DFT results

compound	space group	case	method	remark	result
In2Y6Ga3Si	I4mm, #107	-	r2SCAN meta-GGA	-	average volume per atom 23.7 Å3/atom
Li2MgSnSe3S	P1, #1	-	PET-OMAD-S (machine-learned potential)	-	isotropic shear modulus μ (Hill approximation) 12.81 GPa; modulus of elasticity (Hill average) 33.98 GPa; VRH Poisson's ratio 0.326; polycrystalline longitudinal sound velocity 3.707 km/s; transverse elastic wave velocity in the polycrystal 1.882 km/s; elastic Debye temperature θD 216.4 K
ordered In0.8Al0.2As	Imm2, #44	-	DFT (PBEsol)	-	elastic Debye temperature θD 257.9 K
Sn3Zn3Te5Se	Cm, #8	-	SCAN0	-	calculated smallest direct gap 1.546 eV
HfSiO4	I41/amd	+3% shear strain between [110] and [001]	PET-MAD-S 1.6 (machine-learned potential)	-	strain energy per atom 3.481 meV per atom; shear stress 3.453 GPa
Ca4SeS5	Cm	-	PET-OMAD-S (machine-learned potential)	-	lowest ω_opt(Γ) (< 0 if imaginary) 71.20 1/cm
ordered HgS0.4Se0.2Te0.4	C2/m, #12	-	r²SCAN-L	-	electronic density of states near the Fermi level (within about 0.2 eV) 0.402 states/eV per atom
ordered Ga0.5Al0.5As0.5Sb0.5	P3m1, #156	-	AM05	doubtful: the gap is so narrow that the bands may be inverted	me* 0.11 m_0